Calculated properties

Task: estimate the SevenNet-0 (machine-learned potential) result for PbSi$_{3}$C$_{2}$Ge$_{2}$ (Pm) (+2% [001] uniaxial strain, lateral dimensions fixed).
Answer: energy relative to the unstrained cell 2.689 meV/atom and uniaxial stress, positive in tension 2.425 GPa

Q: What does RPBE give for B20 CoGe?
A: The volume is 12.8 Å³ per atom.